Simulation summary

| formula | symmetry | theory | remark | enthalpy of formation [eV/atom] |
|---|---|---|---|---|
| Al8C3Si3 | No. 12 | r2SCAN meta-GGA | doubtful: it includes the strain energy of another functional's geometry | 0.2 |
| Sc2YLaO6 | No. 121 | MACE-MPA-0 (machine-learned potential) | - | -3.6 |
| ordered Na0.5Li0.5ScSe2 | No. 123 | PET-OMAD-S (machine-learned potential) | - | -1.5 |
| ordered TiSnS3.5Se0.5 | No. 156 | PET-OMat-S+D3(BJ) (machine-learned potential) | - | -0.9 |